Relaxed structures from a DFT study of the aqueous cleavage of the Si-C bond of Si(OH)F2-CH3 (a cluster model of a low-k organosilicate) by two HF; 3 further explicit waters, its parts already together

They can include metastable forms and fragments. Learned potentials proposed many of the starting structures.

The reactants' complex (1 C, 4 F, 12 H, 4 O and 1 Si atoms, singlet), relaxed in B3LYP-D4 in a continuum of water:
22
pbc="F F F"
O 0.212 0.632 1.188
Si -1.089 -0.21 1.651
F -1.669 -1.028 0.374
F -2.224 0.896 1.922
C -0.891 -1.345 3.066
F 2.424 -0.54 0.676
F 2.714 -0.55 -1.591
O -1.216 -0.952 -2.468
O 0.164 2.461 -0.88
O 0.78 0.672 -2.599
H 1.089 0.173 1.02
H -0.581 -0.783 3.961
H -0.118 -2.097 2.84
H -1.837 -1.866 3.282
H 2.579 -0.553 -0.428
H 1.583 0.167 -2.216
H -2.003 -0.625 -2.934
H -1.477 -1.003 -1.53
H 0.83 3.156 -0.763
H 0.185 1.927 -0.052
H 0.561 1.435 -1.942
H -0.019 0.032 -2.577

The products' complex (1 C, 4 F, 12 H, 4 O and 1 Si atoms, singlet), relaxed in B3LYP-D4 in a continuum of water:
22
pbc="F F F"
O -0.554 1.202 1.361
Si 0.43 2.478 0.906
F -0.229 2.39 -0.658
F -0.09 4.02 1.024
C 1.846 -1.144 -0.197
F 1.091 2.568 2.456
F 1.918 2.257 0.276
O -1.851 -0.49 -0.092
O -1.128 -2.886 0.516
O -1.024 0.401 -2.348
H -1.735 -3.556 0.162
H 1.423 -0.945 0.798
H 1.235 -0.638 -0.957
H 1.846 -2.228 -0.387
H -0.602 1.179 -1.926
H -1.546 -1.442 0.126
H -1.353 0.16 0.516
H 2.877 -0.765 -0.241
H -0.453 0.92 2.284
H -0.256 -3.117 0.155
H -1.549 -0.25 -1.044
H -0.294 -0.112 -2.729

The reactants' complex (1 C, 4 F, 12 H, 4 O and 1 Si atoms, singlet), relaxed in B3LYP-D4 in a continuum of water:
22
pbc="F F F"
O -1.024 0.09 -0.713
Si -1.999 -0.977 0.01
F -1.401 -2.462 -0.195
F -3.392 -1.042 -0.808
C -2.329 -0.605 1.765
F 2.289 2.322 0.142
F 1.324 -1.429 1.459
O 0.836 -0.514 -2.408
O -0.103 2.394 0.354
O 2.635 -0.294 -0.323
H -0.483 1.567 -0.043
H -2.756 0.406 1.861
H -1.394 -0.646 2.344
H -3.043 -1.328 2.188
H 2.627 0.679 -0.157
H 3.568 -0.559 -0.358
H -0.349 -0.176 -1.423
H 0.774 -1.417 -2.757
H 1.26 2.375 0.222
H -0.489 3.132 -0.145
H 1.857 -0.986 0.76
H 1.592 -0.527 -1.777

The products' complex (1 C, 4 F, 12 H, 4 O and 1 Si atoms, singlet), relaxed in B3LYP-D4 in a continuum of water:
22
pbc="F F F"
O -0.916 -0.365 -1.181
Si -0.598 0.52 -2.459
F 0.829 0.146 -3.038
F -0.615 2.08 -2.172
C 1.891 1.304 0.119
F -1.625 0.285 -3.649
F 1.362 -1.764 2.081
O 0.673 -2.4 -0.163
O -0.533 0.094 3.043
O -2.345 0.37 0.823
H 0.133 -0.544 2.725
H 1.963 2.055 -0.681
H 2.637 1.523 0.896
H 0.885 1.33 0.56
H 0.119 -1.688 -0.558
H -1.511 -0.066 -0.408
H 1.44 -2.488 -0.753
H -1.159 0.185 2.297
H 2.079 0.304 -0.297
H 1.093 -2.02 1.141
H -2.643 1.292 0.749
H -3.158 -0.153 0.922

An intermediate (1 C, 4 F, 12 H, 4 O and 1 Si atoms, singlet), relaxed in B3LYP-D4 in a continuum of water:
22
pbc="F F F"
O 0.624 1.474 0.166
Si -1.004 1.484 -0.311
F -0.993 3.194 -0.326
F -2.133 1.504 0.885
C -1.543 1.266 -2.078
F -0.953 -0.289 -0.087
F 1.829 -1.508 2.504
O 0.85 -1.875 -1.401
O -0.547 -1.455 2.267
O 2.272 -0.448 0.167
H -0.971 -0.919 2.958
H -1.694 2.221 -2.599
H -2.482 0.69 -2.115
H -0.789 0.68 -2.628
H 0.024 -1.465 -1.065
H 1.628 0.365 0.186
H 1.03 2.353 0.215
H 0.783 -1.482 2.436
H -0.746 -1 1.41
H 0.781 -2.818 -1.182
H 2.22 -0.864 1.075
H 1.815 -1.109 -0.479

An intermediate (1 C, 4 F, 12 H, 4 O and 1 Si atoms, singlet), relaxed in B3LYP-D4 in a continuum of water:
22
pbc="F F F"
O 0.074 -0.839 0.524
Si 1.053 -1.352 -1.059
F 2.073 -1.76 -2.33
F 2.086 -2.009 0.022
C -0.471 -2.192 -1.693
F 1.297 0.252 -1.33
F 0.772 3.007 1.748
O -2.165 0.637 0.156
O -0.195 2.462 -0.391
O 1.417 0.42 2.391
H -0.775 -0.338 0.395
H -0.642 -3.111 -1.107
H -0.374 -2.469 -2.751
H -1.361 -1.557 -1.565
H 0.355 2.792 0.832
H -2.743 0.76 0.926
H -2.748 0.348 -0.564
H 0.42 1.832 -0.815
H 1.217 1.375 2.281
H 0.586 -0.368 1.257
H -0.999 1.915 -0.215
H 1.124 0.197 3.288

An intermediate (1 C, 4 F, 12 H, 4 O and 1 Si atoms, singlet), relaxed in B3LYP-D4 in a continuum of water:
22
pbc="F F F"
O 2.283 0.924 -1.096
Si 0.984 0.561 0.472
F -0.262 0.305 1.601
F -0.137 1.279 -0.658
C 2.407 -0.176 1.478
F 1.298 2.147 0.994
F 0.654 -0.923 -0.352
O -2.952 0.06 1.337
O -1.406 -1.983 -1.713
O -2.454 0.262 -1.148
H -0.559 -1.717 -1.286
H 2.361 0.197 2.514
H 2.359 -1.275 1.515
H 3.398 0.099 1.083
H -1.588 0.757 -1.041
H -1.197 -2.119 -2.651
H 1.893 1.48 -1.792
H -3.259 -0.815 1.625
H 3.108 1.366 -0.835
H -2.148 -0.676 -1.46
H -2.002 0.103 1.587
H -2.781 0.145 -0.173
